Crystal	Space group	Theory	Remark	Result
FeCoB2	Amm2	r²SCAN	-	bulk modulus B0 286 GPa
Fr2FeF6	I4/mmm	r²SCAN+U	-	NN Fe–F separation 1.77 Å; NN Fr–F separation 3.24 Å
La5Sn3As	P6_3/mcm	r²SCAN	-	theoretical band gap with SOC 0.00 eV
CaMn2O4	P-1	HSE06	-	theoretical bandgap energy 3.5 eV
SnC2O4	C2/c	r²SCAN+rVV10	-	effective mass of electrons 5.30 m₀
ordered TiNiCuIn0.5Al0.5	P-4m2	r²SCAN	-	electronic density of states at the Fermi level N(EF) 0.48 per eV per atom
Mn2BrCl4	Fdd2	r²SCAN+U+rVV10	-	electronic density of states at the Fermi level N(EF) 0.17 per eV per atom
Ba2Ti4O9F2	C2/m	r²SCAN shifted to the HSE06 gap	-	RI (λ = 589 nm, ⊥ ab plane) 2.13; nb(589 nm) 2.14; RI at 589 nm (along a) 2.20
Hg3CrSe2F6	P-3m1	r²SCAN+U+rVV10	-	abs(m_spin) on Cr (SOC) 1.63 μB; spin contribution to the total magnetic moment with SOC 2.00 μB per formula unit
ordered Cd0.5Zn0.5Se	R3m	r²SCAN+rVV10	-	stiffness coefficient c11 88.5 GPa; stiffness coefficient c12 43.2 GPa; stiffness coefficient c13 40.9 GPa; stiffness coefficient c33 106 GPa; stiffness coefficient c44 17.0 GPa; stiffness coefficient c14 -7.6 GPa
LiYPtGe2	I-4m2	r²SCAN	-	average Bader volume of Li 3.1 Å^3; average Bader volume of Y 16.0 Å^3; average Bader volume of Pt 25.8 Å^3; average Bader volume of Ge 21.7 Å^3
LiTlNpS3	Cmcm	r²SCAN shifted to the HSE06 gap	-	theoretical absorption edge offset above Eg 0.39 eV; threshold energy for direct absorption of 10 per micrometer 3.42 eV; α_dir(589 nm) 0.00 per μm; photovoltaic efficiency limit of a 0.5 μm film from direct optical transitions 13.0 %
Ca2Ni2Al3	C2/m	r²SCAN	-	atomic volume 19 A^3/atom
Ba2Mg5Ag3	Ibam	r²SCAN	-	theoretical bandgap energy 0.0 eV
YGeS	I4/mmm	r²SCAN	-	worst-axis ρ0λ 175 ×10⁻¹⁶ Ω m²
Ca2MgAg3Ga4	P-4m2	r²SCAN	-	average Bader volume of Ca 14.9 Å^3; average Bader volume of Mg 7.2 Å^3; average Bader volume of Ag 25.8 Å^3; average Bader volume of Ga 23.4 Å^3
Pd8Pt2Te	C2/m	r²SCAN	-	atomic volume 15 A^3/atom
MgCr2Pt9	P4/mmm	r²SCAN	-	NN Cr–Pt separation 2.75 Å; Pt–Pt nearest-neighbor distance 2.75 Å; NN Mg–Pt separation 2.76 Å
Ni2Pt6Zn	P4_2/mnm	r²SCAN	-	abs(m_spin) on Ni (SOC) 0.91 μB; abs(m_spin) on Pt (SOC) 0.15 μB; spin contribution to the total magnetic moment with SOC 2.52 μB per formula unit
C12H7FO3	P-1	r²SCAN+rVV10 shifted to the HSE06 gap	-	index of refraction at 29° to the a-axis for a wavelength of 589 nm 1.51; index of refraction at 589 nm along a principal axis tilted 41° from b 2.02; principal index of refraction at λ = 589 nm with vibration direction 26° from c 2.29
La3Mg3Pt2Au	P-62m	r²SCAN	-	formation enthalpy -0.9 eV per atom
Mn5Fe4O12	P-1	r²SCAN+U	-	electron DOS effective mass 3.9 m₀; CB effective density of states at room temperature 2e+20 per cm³; energy of the next same-spin conduction band above the lowest conduction band 0.03 eV; energy separation to the opposite-spin conduction band minimum 1.91 eV; hole effective mass 5.4 m₀; density-of-states mass md* for holes 4.6 m₀
La8Cu2Au	C2/m	r²SCAN	-	electronic density of states at the Fermi level N(EF) 0.79 per eV per atom
La2SiO4I2	P-1	r²SCAN+rVV10	-	stiffness coefficient c11 78.3 GPa; stiffness coefficient c12 52.9 GPa; stiffness coefficient c13 10.9 GPa; stiffness coefficient c22 69.8 GPa; stiffness coefficient c23 13.4 GPa; stiffness coefficient c33 26.0 GPa
RbCrMo2O8	P-3m1	r²SCAN+U	-	electron DOS effective mass 3.3 m₀; CB effective density of states at room temperature 1.5e+20 per cm³; energy of the next same-spin conduction band above the lowest conduction band 0.01 eV; hole effective mass 4.9 m₀; density-of-states mass md* for holes 10 m₀; effective DOS Nv (T = 300 K) 8e+20 per cm³
Ba2CeWO6	P-1	r²SCAN+U	-	Ba 5p orbital occupancy per atom 5.9; centroid of the occupied Ba 5p PDOS (E_VBM = 0) -13.78 eV; Ce 5d orbital occupancy per atom 1.3; centroid of the occupied Ce 5d PDOS (E_VBM = 0) -5.18 eV; Ce 4f orbital occupancy per atom 1.3; centroid of the occupied Ce 4f PDOS (E_VBM = 0) -0.49 eV
C12H12N2S2	P2_1	r²SCAN+rVV10	-	theoretical bandgap energy 3.0 eV
YBi(BO3)2	R-3	r²SCAN	-	principal EFG component Vzz at the B site 3.13 ×10²¹ V/m²; η of the EFG at B 0.00; magnitude of the B quadrupole coupling constant 3.07 MHz; highest B NQR frequency 1.53 MHz; principal EFG component Vzz at the O site -5.84 ×10²¹ V/m²; η of the EFG at O 0.77
HoRu2Si2	I4/mmm	r²SCAN	metallic, and in good metals electrons carry most of the heat	ratio of bulk modulus to shear modulus 1.91; longitudinal wave velocity 5.72 km/s; S-wave velocity VS 3.18 km/s; average sound speed v_avg 3.54 km/s; Debye characteristic temperature 415 K; κ_min 1.0 W/(m K)
MgGa5Al	P4/mmm	r²SCAN	-	electronic density of states at the Fermi level N(EF) 0.32 per eV per atom
CrRuGa	I4mm	r²SCAN	-	mean Cr spin magnetic moment including the spin polarization it induces 2.5 μB
Tl3Zn2F7	I4/mmm	HSE06	-	theoretical bandgap energy 4.8 eV